Simulation summary

Crystal & Space group & Theory & Result \\
\hline
orthorhombic Au-Ga compound AuGa4 & Ccce & r2SCAN & α_sol (flat surface) 19 %; Q_LSP (−ε′/ε″) at 633 nm 0.65; reflectance at 633 nm 77 %; daylight transmittance at a film thickness of 10 nm 10 %; absolute reflectance anisotropy between polarizations at 633 nm 4 points; ⟨ε2^inter⟩ (λ = 800–2500 nm) 65.7 \\
hexagonal calcium gallium germanide Ca2GaGe3 & P6_3/mmc & r2SCAN & α_sol (flat surface) 54 %; Q_LSP (−ε′/ε″) at 300 nm 0.34; reflectance at 300 nm 56 %; daylight transmittance at a film thickness of 10 nm 28 %; absolute reflectance anisotropy between polarizations at 300 nm 17 points \\
orthorhombic barium ruthenium germanide BaRu2Ge2 & Fddd & r2SCAN & α_sol (flat surface) 53 %; Q_LSP (−ε′/ε″) at 633 nm 0.00; reflectance at 633 nm 44 %; daylight transmittance at a film thickness of 10 nm 26 %; absolute reflectance anisotropy between polarizations at 633 nm 14 points; ratio of the second-largest to the largest principal plasma energy 0.87 \\
tetragonal Nb-W-Re-Ru compound Nb4WRe2Ru & I4/mmm & r2SCAN & α_sol (flat surface) 37 %; Q_LSP (−ε′/ε″) at 633 nm 0.00; reflectance at 633 nm 62 %; daylight transmittance at a film thickness of 10 nm 12 %; absolute reflectance anisotropy between polarizations at 633 nm 3 points; ⟨ε2^inter⟩ (λ = 800–2500 nm) 46.5 \\
monoclinic scandium zirconium sulfide Sc2ZrS4 & C2/m & r2SCAN & α_sol (flat surface) 57 %; Q_LSP (−ε′/ε″) at 633 nm 0.00; reflectance at 633 nm 20 %; daylight transmittance at a film thickness of 10 nm 80 %; absolute reflectance anisotropy between polarizations at 633 nm 34 points; ⟨ε2^inter⟩ (λ = 800–2500 nm) 5.9 \\
tetragonal barium platinum germanide BaPt2Ge2 & P4/nmm & r2SCAN+rVV10 & α_sol (flat surface) 38 %; ratio of the second-largest to the largest principal plasma energy 1; mean absorption cross section per unit volume of a small sphere in water at wavelengths from 400 to 700 nm 27.9 μm² per μm³ \\
trigonal Mg-Ni-Pt-Sn compound Mg3NiPt2Sn3 & P3m1 & r2SCAN & α_sol (flat surface) 27 %; Q_LSP (−ε′/ε″) at 633 nm 1.47; reflectance at 633 nm 73 %; daylight transmittance at a film thickness of 10 nm 50 %; absolute reflectance anisotropy between polarizations at 633 nm 1 points; ⟨ε2^inter⟩ (λ = 800–2500 nm) 23.5 \\
tetragonal barium indium bismuth telluride Ba3In9BiTe2 & I4/mmm & r2SCAN+rVV10 & α_sol (flat surface) 22 %; Q_LSP (−ε′/ε″) at 633 nm 1.57; reflectance at 633 nm 80 %; daylight transmittance at a film thickness of 10 nm 31 %; absolute reflectance anisotropy between polarizations at 633 nm 5 points; ratio of the second-largest to the largest principal plasma energy 1 \\
rhombohedral sodium indium tantalum sulfide NaInTa2S4 & R-3m & r2SCAN+rVV10 & α_sol (flat surface) 62 %; Q_LSP (−ε′/ε″) at 633 nm 0.00; reflectance at 633 nm 31 %; daylight transmittance at a film thickness of 10 nm 49 %; absolute reflectance anisotropy between polarizations at 633 nm 6 points; ratio of the second-largest to the largest principal plasma energy 1 \\
rhombohedral ordered Ba1.5Ca0.5Pt & R3m & r2SCAN & α_sol (flat surface) 54 %; Q_LSP (−ε′/ε″) at 633 nm 0.30; reflectance at 633 nm 44 %; daylight transmittance at a film thickness of 10 nm 54 %; absolute reflectance anisotropy between polarizations at 633 nm 6 points; ratio of the second-largest to the largest principal plasma energy 0.92 \\
C40 TaSi2 & - & r2SCAN+rVV10 & α_sol (flat surface) 50 %; Q_LSP (−ε′/ε″) at 633 nm 0.00; reflectance at 633 nm 46 %; daylight transmittance at a film thickness of 10 nm 19 %; absolute reflectance anisotropy between polarizations at 633 nm 3 points; ratio of the second-largest to the largest principal plasma energy 0.79 \\
tetragonal Mg-Au-Ga compound MgAuGa4 & I4/mcm & r2SCAN & α_sol (flat surface) 28 %; Q_LSP (−ε′/ε″) at 633 nm 0.42; reflectance at 633 nm 73 %; daylight transmittance at a film thickness of 10 nm 11 %; absolute reflectance anisotropy between polarizations at 633 nm 14 points; ⟨ε2^inter⟩ (λ = 800–2500 nm) 61.2 \\